Simulation summary

| Formula | Symmetry | System | Theory | Result |
|---|---|---|---|---|
| Sc5Bi4S | I4/mmm | fixed Sc5Sb4S cell | PET-OMat-S (machine-learned potential) | shear modulus (Hill average) 33.36 GPa; Young's modulus (Hill average) 87.47 GPa; elastic constant C11 111.8 GPa; elastic constant C12 77.83 GPa; elastic constant C13 34.73 GPa; elastic constant C33 177.4 GPa |
| Rh4AuMg3 | I4/mmm | - | PET-MAD-S 1.6 (machine-learned potential) | shear modulus (Hill average) 63.21 GPa; Young's modulus (Hill average) 165.7 GPa; highest zone-centre vibration of the computed cell 333.6 cm⁻¹; energy relative to the P4/mmm order -22.99 meV/atom; Poisson's ratio (Hill average) 0.311; longitudinal speed of sound in a polycrystal 4.923 km/s |
| ZnRh7 | Fm-3m | - | PET-MAD-S 1.6 (machine-learned potential) | shear modulus (Hill average) 131.6 GPa; Young's modulus (Hill average) 331.7 GPa; elastic constant C11 357.1 GPa; elastic constant C12 167.8 GPa; elastic constant C44 164.1 GPa; Poisson's ratio (Hill average) 0.261 |
| Sn6N6TeS2 | P-31m | - | PET-MAD-S 1.6 (machine-learned potential) | shear modulus (Hill average) 27.42 GPa; Young's modulus (Hill average) 76.71 GPa; elastic constant C11 213.3 GPa; elastic constant C12 107.7 GPa; elastic constant C13 83.58 GPa; elastic constant C33 174.2 GPa |